Computed values

We ran HSE on a neutral Rb vacancy in RbAlS2 in C2 (32-atom cell) (remark: doubtful) and found that its net spin magnetisation per cell is 1 μB.
When Cu_Pt (site 2 of 2) in Ni3Ti-type TiPt3 (substituted fraction x = 1/24) is calculated with r²SCAN, the substitution energy E_sub is 0.7 eV.
We ran HSE on the (110) face of tetragonal ZrW2MoN2 in P4mm (8.5 Å slab) and found that its vacuum work function is 3.9 eV.
We ran HSE on Ta8Nb2C7S in C2/m (middle pair) and found that its N(E) within ~0.4 eV of E_F is 0.285 states/eV per atom.
When the (100) face of monoclinic Au3Ag2In2 in C2/m (11.8 Å slab) is calculated with r²SCAN (remark: doubtful: it includes the strain energy of another functional's geometry), the specific surface energy is 0.7 J m⁻².
We ran r²SCAN on a nanosheet of trigonal BeTlSbCl6 in P3 (number of layers: 1) (remark: doubtful) and found that its VBM depth below vacuum is 5.0 eV.
When Nb substituting for Ti (3-fold site) in Ti2W2C3 in R3m (1 in 8) is calculated with r2SCAN+rVV10+SOC (remark: doubtful: it includes the strain energy of another functional's geometry), the substitution energy E_sub is 0.3 eV.
We ran r2SCAN+D3(BJ) on a nanosheet of monoclinic In2Ga4Te5Se in Cm (number of layers: 1) and found that its mean nearest-neighbor separation is 2.600 Å, its thickness d from the bottommost to the topmost atom is 5.396 Å, its a-axis lattice constant is 4.110 Å and its lattice parameter b is 24.05 Å.
When monoclinic Ca2Pd6Ga in C2/m is calculated with r2SCAN+rVV10, the E_form is -0.7 eV/atom.
When V_Mo (q = 0) (next to 7 Mo and 7 Nb) in rhombohedral Nb3Mo4 in R3m (28-site supercell) is calculated with r²SCAN, the mean outward relaxation of the nearest neighbours around the defect is -0.001 Å and the largest atomic shift in the host crystal is 0.030 Å.
When Mo_i (q = 0) in monoclinic Mo2Ge3 in C2/m (30-site supercell) is calculated with OFR2, the N(E) within ~0.4 eV of E_F is 0.494 states/eV per atom.
We ran LDA on Re_Zn in wurtzite zinc sulfide in P63mc (substituted fraction x = 1/24) (remark: doubtful: it includes the strain energy of another functional's geometry) and found that its substitution energy E_sub is 5.1 eV.